Computed values

Within r2SCAN+rVV10, tetragonal CaPt2Ga2 (I4/mmm, tetragonal) is found to have a calculated band-gap energy of 0.00 eV.

Cd4SeTe3 (Amm2) was studied in r2SCAN0, where its calculated band-gap energy equals 2.15 eV.

orthorhombic Na4TlI5 (Immm, orthorhombic) was studied in DFT-HSE06, where its calculated band-gap energy equals 3.83 eV.

Hf2Ta3 (C2/m) was studied in LDA (VWN), where its calculated band-gap energy equals 0.00 eV.

TiNbRu2 (P4/mmm) was studied in DFT-r2SCAN, where its calculated band-gap energy equals 0.00 eV.

Within DFT-HSE06, the (110) orthorhombic SnGe2 surface (Imma, orthorhombic) (H-passivated thin film, t = 4.0 Å) is found to have a calculated band-gap energy of 3.60 eV.

Within DFT (LDA), a nanosheet of monoclinic InSe2 (C2/m, monoclinic) (1L) is found to have a calculated band-gap energy of 0.57 eV.

A (010)-cut slab of Ce2Ru2Al (around 10 Å in thickness) was studied in DFT-r2SCAN, where its calculated band-gap energy equals 0.00 eV.

The (100) surface of NiHfAs2 (P4/nmm) (5.7 Å film) was studied in r2SCAN+rVV10, where its calculated band-gap energy equals 0.00 eV.

Within DFT-HSE06, a (110)-cut slab of YAg2In (thickness of about 10 Å, with substitution of the outermost Ag by Cu) is found to have a calculated band-gap energy of 0.00 eV.

The (10-10) surface of Zr3Ir2PdAl3 (P-62m) (6.2 Å film) was studied in DFT-HSE06, where its calculated band-gap energy equals 0.00 eV.

the (11-20) hexagonal K2AgAuTe2 surface (P-6m2, hexagonal) (9.4 Å thick film) was studied in DFT-r2SCAN, where its calculated band-gap energy equals 2.17 eV.

Within DFT-HSE06, the (100) surface of Nb6PtGa (I4/mmm) (4.8 Å film) is found to have a calculated band-gap energy of 0.00 eV.

the (001) orthorhombic Ti2MoC3 surface (Pnma, orthorhombic) (4.6 Å thick film) was studied in HSEsol, where its calculated band-gap energy equals 0.00 eV.

Within DFT-HSE06, Pb3SeTe2 (Immm) is found to have a calculated band-gap energy of 0.96 eV.

monoclinic VMoNbS6 (Cm, monoclinic) was studied in PBEsol+DMFT, where its calculated band-gap energy equals 0.00 eV.

the (10-10) trigonal platinum monoboride surface (P-3m1, trigonal) (15.9 Å thick film) was studied in MS-B86bl, where its calculated band-gap energy equals 0.00 eV.

Within DFT-HSE06, the (10-10) surface of Cu4Al (P-3m1) (9.1 Å film) is found to have a calculated band-gap energy of 0.00 eV.

Within DFT-r2SCAN, the (11-20) hexagonal Ag3Al surface (P-6m2, hexagonal) (5.8 Å thick film) is found to have a calculated band-gap energy of 0.00 eV.

the (110) tetragonal Co4ZnAl5 surface (P4/mmm, tetragonal) (4.0 Å thick film) was studied in vdW-DF, where its calculated band-gap energy equals 0.00 eV.

A (100)-cut slab of Ag4Al3 (slab thickness ca. 11 Å, Miller indices {211} in the underlying cubic lattice, Hg substitution at the outermost Ag positions) was studied in DFT-HSE06, where its calculated band-gap energy equals 0.00 eV.

The (0001) surface of BiF3 (P-3c1) (3.6 Å film) was studied in HISS, where its calculated band-gap energy equals 5.71 eV.

Within HISS+SOC, the (11-20) rhombohedral HgZn4STe4 surface (R3m, rhombohedral) (8.5 Å thick film) is found to have a calculated band-gap energy of 2.37 eV.

Within DFT-HSE06, the (110) tetragonal HfZr5In4 surface (P4/mmm, tetragonal) (4.4 Å thick film) is found to have a calculated band-gap energy of 0.00 eV.